DFT results

crystal	symmetry	system	theory	remark	result
Mg₃Ga₂S₆	R3, rhombohedral	-	DFT (r2SCAN)	-	lattice contribution to the thermal conductivity at 300 K, maximized over direction (Boltzmann equation, r2SCAN functional) 6.23 W m⁻¹ K⁻¹
SmVO3	Pnma	-	r²SCAN+U	-	modulus of rigidity 86 GPa; elastic modulus 226 GPa
chalcopyrite silver indium sulfide	-	(101)-oriented surface	r²SCAN+rVV10	-	surface energy σ 0.55 J/m²
BeAl2S4	I-42m	-	the Bethe-Salpeter equation for an X-ray absorption spectrum (on r²SCAN's bands)	-	BSE-calculated cross-section σ at the first peak of the beryllium K-edge NEXAFS spectrum 8.90 Mb
Ba₂PdCu	P6₃/mmc, hexagonal	-	vdW-DF3-opt2	-	net spin moment 0.00 Bohr magnetons per atom
strontium indate	Pnma, orthorhombic	gap: G0W0, wavelength: 589, thickness: 500	r²SCAN with independent particles and G0W0's gap, where absorption reaches 1 per μm	by direct transitions alone, 0.31 eV above the indirect gap	photon energy at which the absorption coefficient reaches 1 μm⁻¹ 4.26 eV
tin disulfide	Fdd2, orthorhombic	-	DFT (r2SCAN)	-	net spin moment 0.00 Bohr magnetons per atom
Ga₂SiSe	I-42d, tetragonal	-	r²SCAN+rVV10	-	net spin moment 0.00 Bohr magnetons per atom
PtTh₃Te₂	C2/m, monoclinic	(10-1)-oriented surface	r²SCAN+rVV10	-	surface energy σ 0.99 J/m²
Zr₃GeN	Cmcm, orthorhombic	spin-orbit: if heavy	phonons alone in r²SCAN, at 300 K	-	electron-phonon resistivity ρe-ph at T = 300 K 36.78 μΩ-cm; conduction-electron mean free path at 300 K calculated with r2SCAN plus any correction for spin-orbit interaction 5.6 nm
chalcopyrite BeGeAs₂	-	(111)-oriented surface	DFT (r2SCAN)	may be polar	surface energy σ 1.04 J/m²
Ti₅Au₂C₃	R-3m, rhombohedral	-	DFT (r2SCAN)	-	B0 182 GPa
Fe₅Co	Cmmm, orthorhombic	-	Meep, on r²SCAN	-	photomask dense-line image contrast 94.0 %; best focus (BF) difference between two pitches on the photomask 16.1 nm
Th₂Pt₃Al₅	Cmc2₁, orthorhombic	-	anisotropic Eliashberg theory in r²SCAN	-	anisotropic Eliashberg Tc (r2SCAN) 0.0 K
La₂PtO₄	I4/mmm, tetragonal	-	DFT (r2SCAN)	-	cell volume per atom 15.0 A^3/atom
MgTeO₄	P2/c, monoclinic	-	DFT (r2SCAN)	-	lattice contribution to the thermal conductivity at 300 K, maximized over direction (Boltzmann equation, r2SCAN functional) 16.98 W m⁻¹ K⁻¹; κL(isotopically pure)/κL(natural) − 1 (r2SCAN, 300 K) 2.33 %
Al₂BiP	I-42d, tetragonal	-	r²SCAN+rVV10	-	heat of formation -0.30 eV atom⁻¹
GdZn₂	Fd-3m, cubic	-	DFT (r2SCAN)	-	cell volume per atom 19.1 A^3/atom
Nd₂Ni₂Rh	Cmce, orthorhombic	-	DFT (r2SCAN)	-	modulus of rigidity 24 GPa; elastic modulus 67 GPa
magnesium antimonate	P-31m, trigonal	-	DFT (r2SCAN)	-	net spin moment 0.00 Bohr magnetons per atom
zinc-blende GeSi	-	-	Boltzmann equation in the hybrid HSE06	-	wave-like tunneling fraction of κL at 300 K from the Boltzmann transport equation with HSE06 0.23 %; κL,max/κL,min at 300 K (HSE06, BTE) 1.00; lattice contribution to the thermal conductivity at 300 K, minimized over direction (Boltzmann equation, HSE06 hybrid functional) 136.17 W m⁻¹ K⁻¹; mean relative phonon linewidth at 300 K (HSE06) 0.1 %; directionally averaged HSE06 κL at 300 K 136.17 W m⁻¹ K⁻¹
gamma2-Mn₅Al₈	R3m, rhombohedral	(10-11)-oriented surface	DFT (r2SCAN)	-	surface energy σ 1.35 J/m²
TlTeS	P1, triclinic	-	hybrid DFT (HSE06)	-	calculated minimum direct energy gap 1.30 eV
Mn₆Co₅Ge	Pmmm, orthorhombic	-	DFT (r2SCAN)	-	modulus of rigidity 102 GPa; elastic modulus 253 GPa
Ba₈In₈O₁₉	Cm, monoclinic	-	DFT (r2SCAN)	-	lattice contribution to the thermal conductivity at 300 K, maximized over direction (Boltzmann equation, r2SCAN functional) 2.17 W m⁻¹ K⁻¹
Co₂FeSn	Pmn2₁, orthorhombic	-	DFT (r2SCAN)	-	calculated band gap 0.00 eV
ikunolite (Bi₄S₃)	-	-	Meep, on r²SCAN+D4	-	WGP ER (λ = 248 nm) 23.2 dB; 248 nm transmittance as a wire-grid polarizer 55 %
Y₆Ir₂O	C2/m, monoclinic	-	DFT (r2SCAN)	-	theoretical density 7.28 g/cm3; energy above the convex hull of competing phases 69 meV per atom; cohesive energy per atom 5.83 eV atom⁻¹; electronic density of states at the Fermi level N(EF) 0.68 per eV per atom
AcBN2	P-1	-	DFT (r2SCAN)	-	heat of formation -1.50 eV atom⁻¹
trirutile cobalt tantalate	-	-	DFT (r2SCAN)	-	maximum magnetic moment on an individual atom 2.57 μ_B; net magnetization 0.00 T; lowest energy among non-FM spin configurations, referenced to FM -4 meV per magnetic atom
Cu₂AlBSe₄	I-4, tetragonal	-	hybrid DFT (HSE06)	-	calculated minimum direct energy gap 2.65 eV
iron diboride	Pnma, orthorhombic	temperature: 300, grain: 100	Boltzmann equation in r²SCAN	-	orientation-averaged phonon thermal conductivity at 300 K from r²SCAN Boltzmann transport calculations 53.06 W m⁻¹ K⁻¹; minimum principal component of κph(300 K) from the BTE at the r²SCAN level 50.56 W m⁻¹ K⁻¹; κph anisotropy ratio (max/min, 300 K, r2SCAN-BTE) 1.13; average frequency-normalised phonon linewidth at 300 K (Boltzmann transport, r2SCAN) 0.41 %; off-diagonal share of the lattice thermal conductivity at 300 K from r2SCAN Boltzmann transport 0.40 %; average lattice thermal conductivity at 300 K for a grain size of 100 nm (BTE, r2SCAN) 27.28 W m⁻¹ K⁻¹